- RuC (space group No. 216): the Wannier-Mott model (on r²SCAN's masses and permittivity) (remark: by the Wannier-Mott model) theoretical binding energy of the exciton that the optical gap counts 0.00 eV